First-principles data

With r²SCAN+rVV10, we obtain for the 197Au Mössbauer spectrum of AuScSnSe3 in Pnma a QS(Au) of -4.30 mm/s, a Vzz(Au) of -40.5 ×10²¹ V/m² and a quadrupole asymmetry parameter for gold of 0.07. Calculations on the 197Au Mössbauer spectrum of LaAgAuGe2 in I-4m2 with r2SCAN meta-GGA yield a QS(Au) of -0.91 mm/s, a Vzz(Au) of -8.58 ×10²¹ V/m² and a quadrupole asymmetry parameter for gold of 0.00. With r2SCAN meta-GGA, we obtain for recoil-free γ-ray resonance absorption by gold-197 in Ag2 Al1 Au2 In1 Li2 in P-4m2, #115 a QS(Au) of -0.22 mm/s, a Vzz(Au) of -1.96 ×10²¹ V/m² and a quadrupole asymmetry parameter for gold of 0.64. With r2SCAN meta-GGA, we obtain for recoil-free γ-ray resonance absorption by iridium-193 in Ir1 Ni1 Sc1 Zr1 in F-43m, #216 a QS(Ir) of 0.02 mm/s. With r2SCAN meta-GGA, we obtain for recoil-free γ-ray resonance absorption by gold-197 in Au2 Ba1 Ga2 Hf1 in P-6m2, #187 a QS(Au) of 3.72 mm/s, a Vzz(Au) of 35.0 ×10²¹ V/m² and a quadrupole asymmetry parameter for gold of 0.00. Calculations on recoil-free γ-ray resonance absorption by iridium-193 in Ir2 Mg1 Si2 in I4/mmm, #139 with r2SCAN meta-GGA yield a QS(Ir) of 0.92 mm/s, a Vzz(Ir) of 5.97 ×10²¹ V/m² and a quadrupole asymmetry parameter for iridium of 0.00. With r2SCAN meta-GGA, we obtain for recoil-free γ-ray resonance absorption by iridium-193 in Ir1 O6 Sr2 Ta1 in C2/m, #12 a QS(Ir) of -0.10 mm/s, a Vzz(Ir) of -0.67 ×10²¹ V/m² and a quadrupole asymmetry parameter for iridium of 0.10. With r²SCAN+rVV10, we obtain for recoil-free γ-ray resonance absorption by gold-197 in Au1 La1 Sb2 in P4/nmm, #129 a QS(Au) of -0.37 mm/s, a Vzz(Au) of -3.48 ×10²¹ V/m² and a quadrupole asymmetry parameter for gold of 0.00. With r2SCAN meta-GGA, we obtain for recoil-free γ-ray resonance absorption by iridium-193 in Al4 Ca2 Cu1 Ir1 in Amm2, #38 a QS(Ir) of 2.60 mm/s, a Vzz(Ir) of 16.7 ×10²¹ V/m² and a quadrupole asymmetry parameter for iridium of 0.22. With r2SCAN meta-GGA, we obtain for recoil-free γ-ray resonance absorption by gold-197 in Au2 Sr1 Zn5 in Immm, #71 a QS(Au) of -1.47 mm/s, a Vzz(Au) of -13.3 ×10²¹ V/m² and a quadrupole asymmetry parameter for gold of 0.54. Calculations on recoil-free γ-ray resonance absorption by gold-197 in Au2 Ge1 Sc1 in Cmcm, #63 with r2SCAN meta-GGA yield a QS(Au) of 1.11 mm/s, a Vzz(Au) of 9.62 ×10²¹ V/m² and a quadrupole asymmetry parameter for gold of 0.75. With r2SCAN meta-GGA, we obtain for the 193Ir Mössbauer spectrum of SrMgIr2Ga2 in P-3m1 a QS(Ir) of -0.20 mm/s, a Vzz(Ir) of -1.32 ×10²¹ V/m² and a quadrupole asymmetry parameter for iridium of 0.00. With r2SCAN meta-GGA, we obtain for recoil-free γ-ray resonance absorption by iridium-193 in Ir1 Mg2 Sr1 in Cmcm, #63 a QS(Ir) of 1.22 mm/s, a Vzz(Ir) of 7.02 ×10²¹ V/m² and a quadrupole asymmetry parameter for iridium of 0.89. With r²SCAN+rVV10, we obtain for recoil-free γ-ray resonance absorption by gold-197 in Au1 K1 Na2 S2 in Pnnm, #58 a QS(Au) of -5.94 mm/s, a Vzz(Au) of -56.0 ×10²¹ V/m² and a quadrupole asymmetry parameter for gold of 0.01. Calculations on the 197Au Mössbauer spectrum of Ca2Cu3AuGa4 in P-4m2 with r2SCAN meta-GGA yield a QS(Au) of 0.15 mm/s, a Vzz(Au) of 1.45 ×10²¹ V/m² and a quadrupole asymmetry parameter for gold of 0.00. With r2SCAN meta-GGA, we obtain for recoil-free γ-ray resonance absorption by iridium-193 in Ir2 Ni1 in I4/mmm, #139 a QS(Ir) of 0.53 mm/s, a Vzz(Ir) of 3.41 ×10²¹ V/m² and a quadrupole asymmetry parameter for iridium of 0.00.